Computed values

At the PBEsol level, the band of the antisymmetric Si-O stretch of O bonded to two Si (one mode per cell) at the reacting site before the step O-SiMe3* + ZrCp(NMe2)3 → O-Zr(C5H5)(NMe2)2* + SiMe3(NMe2) (earlier: SiMe3(NMe2) binds at O-H and loses NMe2 as HNMe2) on OH-terminated α-cristobalite SiO2(101) with 4.9 single Si-OH groups per nm² (1.6 nm² cell) (remark: not checked against measurements; rough, from few k-points) shows an infrared intensity (per cell, summed over both in-plane directions) of 14 km/mol.